First-principles data

* Al4InNi5 (P4/mmm), (110) slab: DFT (r2SCAN) (remark: on (110), nearest to Ni) barrier to splitting gaseous H2 in r2SCAN 0.18 eV
* GaNbCo2 (Fm-3m), (110) slab: DFT (r2SCAN) (remark: on (110), with the saddle 0.37 eV below the gas) barrier to splitting gaseous H2 in r2SCAN 0 eV
* GaAgTeSe (I212121), (012) slab: DFT (r2SCAN) (remark: on (012), next to Ga and Se) barrier to splitting gaseous H2 in r2SCAN 0.782 eV, energy of H2's fragments side by side in r2SCAN 0.01 eV, transition-state energy for splitting H2 in r2SCAN 0.78 eV
* In3CuP2Te2 (P-4m2), (001) slab: DFT (r2SCAN) (remark: on (001), next to Cu and Te) barrier to splitting gaseous H2 in r2SCAN 1.864 eV, energy of H2's fragments side by side in r2SCAN 1.83 eV, transition-state energy for splitting H2 in r2SCAN 1.86 eV
* HfAl4C4 (P-3m1), (0001) surface: DFT (r2SCAN) (remark: on the second side of (0001), next to Al and C) barrier to splitting gaseous H2 in r2SCAN 0.806 eV, energy of H2's fragments side by side in r2SCAN 0.31 eV, transition-state energy for splitting H2 in r2SCAN 0.81 eV
* Au2CdGeTeSe3 (Cm), (001) slab: DFT (r2SCAN) (remark: on the first side of (001), next to Au) barrier to splitting gaseous H2 in r2SCAN 0.433 eV, energy of H2's fragments side by side in r2SCAN 0.18 eV, transition-state energy for splitting H2 in r2SCAN 0.43 eV
* Ni3ZnB2 (C2/m), (001) surface: DFT (r2SCAN) (remark: on (001), nearest to Ni) barrier to splitting gaseous H2 in r2SCAN 0.48 eV, transition-state energy for splitting H2 in r2SCAN 0.48 eV
* tetragonal lanthanum vanadate, (101) slab: DFT (r2SCAN) (remark: on (101), next to La and O) barrier to splitting gaseous H2 in r2SCAN 1.348 eV, barrier to splitting adsorbed H2 in r2SCAN 1.45 eV, transition-state energy for splitting H2 in r2SCAN 1.35 eV, energy of H2's fragments side by side in r2SCAN 1.26 eV
* Zr4BN3 (Cmmm), (010) surface: DFT (r2SCAN) (remark: on the Zr2BN side of (010), next to B and Zr) barrier to splitting gaseous H2 in r2SCAN 0.214 eV, barrier to splitting adsorbed H2 in r2SCAN 0.38 eV, transition-state energy for splitting H2 in r2SCAN 0.21 eV, energy of H2's fragments side by side in r2SCAN -0.38 eV
* NiZrGe (Pnma), (210) slab: the study of a molecule's splitting in DFT (r2SCAN, on a path from the gas that only a learned potential relaxed) (remark: on (210)) barrier to splitting gaseous H2 in r2SCAN 0 eV
* Ni5O6 (C2/m), (131) slab: DFT (r2SCAN) (remark: on (131), next to Ni and O) barrier to splitting gaseous H2 in r2SCAN 0.239 eV, barrier to splitting adsorbed H2 in r2SCAN 0.43 eV, transition-state energy for splitting H2 in r2SCAN 0.24 eV, energy of H2's fragments side by side in r2SCAN -0.80 eV
* pyrite-type silicon diarsenide (Pa-3), (100) slab: DFT (r2SCAN) (remark: on (100), next to As and Si) barrier to splitting gaseous H2 in r2SCAN 0.899 eV, energy of H2's fragments side by side in r2SCAN 0.50 eV, transition-state energy for splitting H2 in r2SCAN 0.90 eV